DFT results

In₄AlP₂Sb₃ (Imm2, orthorhombic) by r²SCAN → directionally averaged hole effective mass (harmonic mean) 0.087 m0
Hf₆TiC₅N₂ (Cm, monoclinic), neutral nitrogen-site vacancy (next to 6 Hf), 42-site supercell by r²SCAN → DOS near EF (about ±0.4 eV) 0.189 states/eV per atom